[r²SCAN] Y3MoC3 in Cmcm, #63: a = 8.824 Å, lattice constant b = 10.57 Å, cell length c = 5.156 Å
[r²SCAN] Ba3Ge2Si2 in Immm, #71, Al dopant on a Si site, 1 in every 10 substituted: a = 4.198 Å, lattice constant b = 5.106 Å, cell length c = 19.36 Å, ⟨d⟩ from the doped site to its 3 NNs = 2.502 Å, relative change in mean atomic volume = 0.817 %
[r²SCAN] Ba3FeNb2O9 in P-3m1, #164, Ti dopant on a Nb site, 1 in every 6 substituted: a = 5.759 Å, cell length c = 7.069 Å, ⟨d⟩ from the doped site to its 6 NNs = 2.016 Å, relative change in mean atomic volume = -1.087 %
[r²SCAN] Sr3Au2Al7 in C2/m, #12: a = 10.03 Å, lattice constant b = 5.792 Å, cell length c = 9.581 Å
[r²SCAN] PbSnSSe in P2/m, #10, Bi dopant on a Pb site (next to 4 S and 2 Se), 1 in every 8 substituted (remark: doubtful: the cells may differ in a second way, such as a distortion that only some of them made, so their differences needn't come from the stated change): a = 7.363 Å, lattice constant b = 4.277 Å, cell length c = 7.395 Å, ⟨d⟩ from the doped site to its 6 NNs = 2.923 Å, relative change in mean atomic volume = 1.416 %
[r²SCAN] polar orthorhombic zirconia, Cu dopant on a Zr site, 1 in every 8 substituted: a = 5.262 Å, lattice constant b = 5.020 Å, cell length c = 5.090 Å, ⟨d⟩ from the doped site to its 7 NNs = 2.151 Å, relative change in mean atomic volume = -1.775 %
[r²SCAN] Mg2Pt9Ag in P4/mmm, Li substituting for Mg, 1 in 4: a = 3.939 Å, cell length c = 11.74 Å, ⟨d⟩ from the doped site to its 12 NNs = 2.751 Å, relative change in mean atomic volume = -0.940 %
[r²SCAN] BaMnS2O8 in R-3, Cl substituting for O (3-fold site), 1 in 32: a = 5.042 Å, cell length c = 22.47 Å, relative change in mean atomic volume = 4.350 %